Formula; Symmetry; Method; Lowest zone-centre optic mode frequency (negative when imaginary) [cm-1]
monoclinic Sc2In3GaN6; C2/m; PET-OMAD-S (machine-learned potential); -64.97
cubic MoMnFeGa; F-43m; MACE-MPA-0 (machine-learned potential); 180.1